Computed values

hexagonal Ag₅In (P6̄2m, No. 189) was studied in DFT-r2SCAN, where its cell length a equals 5.082 Å, its cell parameter along the c axis equals 4.815 Å, its ρ equals 10.09 g/cm3 and its average nearest-neighbor distance equals 2.929 Å.

monoclinic Ag₃C₆CsK₂ (C2/m, No. 12) was studied in DFT-r2SCAN, where its V/N equals 26 Å³ per atom.

cubic As₄Li₄Mg₃Zn (P4̄3m, No. 215) was studied in PBEsol+D3(BJ), where its directional harmonic mean hole mass ⟨1/mh*⟩⁻¹ equals 0.228 m0.

Within PET-OMAD-S (machine-learned potential), InMoO4F (C2/m) (at 3 GPa) is found to have a V/N of 15 Å³ per atom.

Within optB86b-vdW, akimotoite (MgO₃Si) ([112̄0], [0001] shear strain component = +2.25%) is found to have a calculated minimum vertical band gap of 6.489 eV. Experiment gives unstrained MgO3Si (enstatite, Pbca) a band gap of 8.8 eV (300 K, normal-incidence specular reflectance).

cubic AsF₆NaRb₂ (Fm3̄m, No. 225) was studied in DFT-PBEsol (remark: without LO-TO splitting), where its highest Γ-point phonon frequency equals 479 cm^-1.

Within DFT-r2SCAN, Pb3CdTe4 (Pmmm) is found to have a ΔEf of -0.5 eV/atom.

orthorhombic Fe₂HfMn₂Si₄Zr (C222, No. 21) was studied in WC (remark: doubtful: it includes the strain energy of another functional's geometry), where its ΔEf equals -0.6 eV/atom.

monoclinic AcAlLi₂STe₃ (Cm, No. 8) was studied in DFT-r2SCAN, where its average distance from Te to its 3 nearest neighbors equals 2.753 Å.

Within DFT-r2SCAN, Pd2Ni4ZnCd5 (I4/mmm) is found to have a near-Fermi-level density of states (DOS, window half-width ≈ 0.4 eV) of 0.396 states/eV per atom.

K2RbBiF6 (R3) (+2% biaxial strain in the (11-20) plane) was studied in DD-RSH-CAM, where its calculated electronic band gap equals 9.4 eV.

Within SevenNet-l3i5 (machine-learned potential), orthorhombic Al₃CoRu₂ (Cmmm, No. 65) (remark: without LO-TO splitting) is found to have a highest Γ-point phonon frequency of 356 cm^-1.

Within r2SCAN+rVV10, SrReF6 (R-3) is found to have a magnetic moment per atom of 0.4 μ_B/atom.

Within PBEsol+D3(BJ), CsLi2Sb (R-3m) is found to have an elastic modulus C13 of 2.52 GPa, an elastic modulus C33 of 34.55 GPa, an elastic modulus C44 of 7.99 GPa, a VRH Poisson's ratio of 0.179, an isotropic aggregate VP of 3.233 km s⁻¹ and an isotropic aggregate VS of 2.022 km s⁻¹.

Within DFT-r2SCAN, perovskite BiInO₃ (Pna2₁, No. 33) ((001) in-plane biaxial strain of +2.4%, no out-of-plane cell relaxation) is found to have a lowest optical phonon frequency at Γ (imaginary shown as negative) of -60.19 cm^-1, an average ε∞ of 5.423 and a mean long-wavelength refractive index of 2.329.

orthorhombic ordered AlP₀.₅As₀.₅ (Pmc2₁, No. 26) (under 6 GPa pressure) was studied in DFT-PBEsol, where its calculated electronic band gap equals 1.5 eV.

monoclinic AgGaO₈Se₂ (C2/m, No. 12) ((001) in-plane biaxial strain of -3%, no out-of-plane cell relaxation) was studied in r2SCAN+D3(BJ)-ATM, where its static dielectric constant ε0 equals 8.

Within DFT (LDA), Zr2Zn2GaGe (P-6m2) is found to have a calculated electronic band gap of 0.0 eV.

Al4PAs2Sb (I-42m) (+2% uniaxial strain along [100]) was studied in PET-OMat-S (machine-learned potential), where its E_strain equals 2.147 meV/atom and its applied uniaxial stress (σ > 0 for tension) equals 1.434 GPa.

monoclinic ordered InSe₀.₇₅S₀.₂₅ (Cm, No. 8) was studied in rVV10, where its lowest optical phonon frequency at Γ (imaginary shown as negative) equals 39.15 cm^-1.

tetragonal InMg₂Rh₄Ti (P4/mmm, No. 123) was studied in DFT-PBEsol, where its ΔEf equals -0.6 eV/atom.

baddeleyite O₂Ti ([100], [010] shear strain component = +1.5%) was studied in DD-r2SCANH, where its calculated minimum vertical band gap equals 4.057 eV. In experiments on unstrained O2Ti (anatase, I41/amd), the smallest direct gap is 3.5 eV.

monoclinic Cd₂HgMgTe₄ (Pm, No. 6) was studied in DFT-r2SCAN, where its lowest optical phonon frequency at Γ (imaginary shown as negative) equals 21.31 cm^-1.

orthorhombic Ba₂GaHg₃ (Pmm2, No. 25) was studied in DFT-r2SCAN, where its compression modulus equals 31 GPa.